r²SCAN on r²SCAN+rVV10 geometries gives intact adsorbed SiCl4 on bare, unpassivated (100) TiN (coverage 0.86 per nm²) (remark: at best metastable, as a reacted form is lower) a post-adsorption work function φ of 3.60 eV.
HSE06 (relaxed in HSE06) gives one F atom replacing one O atom in amorphous In-Ga oxide (In:Ga atomic ratio 1:5) (at an O site originally bonded to Ga at 1.84 Å, Ga at 1.90 Å, Ga at 1.98 Å) (remark: a learned potential made the glass; not checked against measurements; one site in one model) an incorporation energy of ½F2 into the O vacancy (initial charge 0, final charge +1, Fermi energy at the CBM, negative if exothermic) of -3.98 eV and an incorporation energy of ½F2 into the O vacancy (initial charge +2, final charge +1, Fermi energy at the CBM, negative if exothermic) of -4.39 eV.
r²SCAN with spin–orbit coupling gives La3Pd5Si [Imma] (r2SCAN structure, axes a < c < b) a ballistic-limit conductance per cross-sectional area, current crossing the (001) plane of 0.217 ×10¹⁵ S/m², a ballistic-limit conductance per cross-sectional area, current crossing the (100) plane of 0.265 ×10¹⁵ S/m², a ballistic-limit conductance per cross-sectional area, current crossing the (010) plane of 0.221 ×10¹⁵ S/m², a ballistic-limit conductance per cross-sectional area, current crossing the (110) plane of 0.256 ×10¹⁵ S/m², a ballistic-limit conductance per cross-sectional area, current crossing the (101) plane of 0.250 ×10¹⁵ S/m² and a ballistic-limit conductance per cross-sectional area, current crossing the (011) plane of 0.224 ×10¹⁵ S/m².
r2SCAN gives an O atom (bonded to 1 In and 3 Zn; 3.15 Å from the defect) at interstitial H (charge +1; as a hydroxyl; nearest metals Zn at 2.5 Å, Zn at 2.5 Å, Zn at 2.6 Å, Zn at 2.7 Å and Zn at 2.8 Å) in amorphous oxide of In and Zn in the atomic ratio 1:5 (remark: not checked against measurements; a learned potential made the glass; includes a lasting rearrangement of the glass; without the cell's charged background, about 0.2 eV higher per unit of positive charge; with the core hole its sign may differ) an O 1s BE shift (initial state only) vs. mean O BE of the defect-free film of 0.14 eV and an initial-state chemical shift of the O 1s XPS binding energy from the same atom's defect-free value of 0.13 eV.